With DFT (PBE), we obtain for Fe4Co3Pt in Cmmm (-1% uniaxial strain along [010]) a volume of 12.1 Å³/atom. With MACE-MPA-0 (machine-learned potential), we obtain for Ge2Si3C3Sn2 in R3m a volume of 17.2 Å³/atom.